monoclinic CoFCl in P2_1/m, two-dimensional crystal, layer number N = 1 by PBEsol+SOC -> largest spin moment on one atom 2.576 μB, largest orbital moment on one atom, in size 0.229 μB
monoclinic WO3 in P2_1/c, Cd-for-W substitution (Cd(W)) (site 2 of 2), 1 out of 8 by r²SCAN -> largest spin moment on one atom 1.208 μB